SrAg3Ga2 in C2/m, #12
functional: PET-OMat-S (machine-learned potential)
G_Hill: 16.08 GPa
VRH Young's modulus: 43.74 GPa
Poisson's ratio (Voigt–Reuss–Hill average): 0.360
polycrystalline longitudinal elastic wave velocity v_l: 3.261 km s⁻¹
polycrystalline shear wave velocity: 1.524 km s⁻¹
Θ_D (elastic): 182.3 K

La6Co2N in C2/m, (010) surface, 7.7 Å film
functional: PBEsol
E_surf: 0.68 J/m²

Y3AsS2 in Immm, #71, neutral boron interstitial (B_i), relative to the pure elements, supercell of 30 atoms
functional: r²SCAN
formation energy: 2.96 eV

Ti6IrPd in Pm-3, #200, neutral palladium-site vacancy (VPd), relative to the pure elements, supercell of 32 atoms
functional: PBEsol
formation energy: 4.27 eV

La2Fe2O3S2(100) in I4/mmm, #139, 3.9 Å thick film
functional: HSE06
ionization potential: 5.72 eV

W2STe3 in P-3m1, Nb substituting for W (next to 6 Te), 25% Nb
functional: LDA+SOC
calculated electronic gap between occupied and empty levels: 0.000 eV

Cd5ZnSe6(10-10) in P31m, #157, 19.1 Å thick film
functional: LDA
remark: doubtful: it includes the strain energy of another functional's geometry
E_surf: 0.47 J/m²

TiCoSi in P31m, #157, lutetium on the titanium site (LuTi), 1 of 9 replaced
functional: LDA
D(E) averaged from about 0.4 eV below to about 0.4 eV above E_F: 0.714 states/eV per atom

Sc2GaAl2N5 in R-3m, #166, germanium on the gallium site (GeGa), 1 of 4 replaced
functional: HSE06
substitution energy E_sub: 2.08 eV

TaCoNi2(100) in I-4m2, #119, 3.6 Å thick film
functional: r²SCAN
WF: 4.33 eV

Zr5GaSn2(101) in I4/mcm, #140, 12.2 Å thick film
functional: HSE06
remark: doubtful: it includes the strain energy of another functional's geometry
E_surf: 1.70 J/m²

MgYNiCu in F-43m, #216, neutral magnesium-on-copper antisite (MgCu), 32 atoms/cell
functional: r²SCAN
D(E) averaged from about 0.4 eV below to about 0.4 eV above E_F: 0.659 states/eV per atom

Sr2CaP4(010) in Fdd2, #43, 8.6 Å thick film
functional: LDA
ionization potential: 3.41 eV

YScPd in Pnma, (001) surface, 4.2 Å film
functional: PBEsol
WF: 2.61 eV

TaAsTe(001) in Immm, #71, 6.4 Å thick film
functional: PBEsol
remark: doubtful
D(E) averaged from about 0.2 eV below to about 0.2 eV above E_F: 0.633 states/eV per atom

Y2Rh3Cu in R-3m, #166
functional: r²SCAN+SOC
remark: doubtful: it includes the strain energy of another functional's geometry
E_f: -0.67 eV atom⁻¹

BaBi5(100) in Immm, #71, 7.6 Å thick film
functional: WC
remark: doubtful: it includes the strain energy of another functional's geometry
E_surf: 0.49 J/m²

ZnSbI in C2/c, #15, silver on the zinc site (AgZn), 1 of 10 replaced
functional: LDA
remark: doubtful: it includes the strain energy of another functional's geometry
substitution energy E_sub: 0.64 eV

rocksalt NiO, gold on the nickel site (AuNi), 3.7% Au doping
functional: r²SCAN
remark: not the ground state
unit-cell parameter a: 4.210 angstrom
average distance from the impurity site to the 6 nearest atoms: 2.299 angstrom
per-atom volume change ΔV/V_0: 1.537 %

Ta2SnO6(110) in C2/m, #12, 7.1 Å thick film
functional: r²SCAN
electron affinity χ: 2.82 eV

BaH5O3Cl in P4/nmm, #129, lutetium on the barium site (LuBa), 1 of 4 replaced
functional: r²SCAN+D3(BJ)
unit-cell parameter a: 4.495 angstrom
cell parameter along the c axis: 12.18 angstrom
average distance from the impurity site to the 4 nearest atoms: 2.255 angstrom
per-atom volume change ΔV/V_0: 7.471 %

Nb4CuGaC2(11-20) in P-6m2, #187, 4.7 Å thick film
functional: HSE06
WF: 3.77 eV

CoCu3 in P-6m2, (11-20) surface, 7.5 Å film
functional: EAM (force field)
E_surf: 1.84 J/m²

Na2C2PN in Pmm2, #25
functional: HSE06
calculated E_g: 3.67 eV